Simulation summary

The (110) surface of Ag2GeS3 (Cc) was studied in r2SCAN (remark: may be polar), where its surface energy equals 0.36 J/m².
Within r2SCAN, the Ba₄OF₆ (101) surface (P4₂/nmc) is found to have a surface energy of 0.45 J/m².
Within PBEsol, the InGaBi₂ (102) surface (I-42d) is found to have a surface energy of 0.37 J/m².
Within r2SCAN, the K₂AuP (310) surface (Cmcm) is found to have a surface energy of 0.51 J/m².
The (111) surface of Sr2LuBiO6 (P21/c) was studied in r2SCAN, where its surface energy equals 1.26 J/m².
the PbZn₂SiN₄ (010) surface (Pmn2₁) was studied in r2SCAN, where its surface energy equals 1.14 J/m².
Within r2SCAN, the Sc₂InO (061) surface (Cmcm) is found to have a surface energy of 1.23 J/m².
the SrCaTl (112) surface (Pnma) was studied in r2SCAN, where its surface energy equals 0.57 J/m².
The (110) surface of Rb5CuO2S (P4/mmm) was studied in r²SCAN+rVV10, where its surface energy equals 0.40 J/m².
the filled skutterudite KCo₄Sb₁₂ (310) surface (spin polarisation off) was studied in PBEsol, where its surface energy equals 0.92 J/m².
Within r2SCAN, the Ti₆ON (10-10) surface (P-31c) is found to have a surface energy of 2.15 J/m².
The (11-20) surface of FeTi3S6 (P-31c) was studied in r2SCAN, where its surface energy equals 0.51 J/m².
the Na₂PtS₂ (011) surface (Cmc2₁) was studied in r²SCAN+rVV10 (remark: may be polar), where its surface energy equals 0.66 J/m².
the Ca₃BiO₆ (10-11) surface (R-3) was studied in r2SCAN, where its surface energy equals 0.63 J/m².
The (010) surface of In2Mo3O12 (Pbcn) was studied in r2SCAN, where its surface energy equals 0.60 J/m².
the Sr₂Mg(BO₃)₂ (001) surface (C2/m) was studied in r²SCAN+rVV10, where its surface energy equals 0.76 J/m².
Within r2SCAN, the Zr₄Zn₂O (103) surface (P4/mmm) is found to have a surface energy of 1.73 J/m².
the V₆Mo₅Fe (101) surface (Immm) was studied in r2SCAN, where its surface energy equals 3.12 J/m².
Within r2SCAN, the TaV₂N₃ (40-1) surface (C2/m) is found to have a surface energy of 1.63 J/m².
Within r2SCAN, the (010) surface of Mn6CoRu (Cmmm) is found to have a surface energy of 2.12 J/m².
the Pb₂YSbO₆ (31-1) surface (C2/c) was studied in r2SCAN (remark: perhaps lowered by a distortion), where its surface energy equals 1.01 J/m².
the KTb₂CuSe₄ (011) surface (Cmcm) was studied in r2SCAN, where its surface energy equals 0.55 J/m².
Within r2SCAN, the TaW₃ (112) surface (Immm) is found to have a surface energy of 3.38 J/m².
The (10-16) surface of Cu2HfGa (P63/mmc) was studied in r2SCAN, where its surface energy equals 2.06 J/m².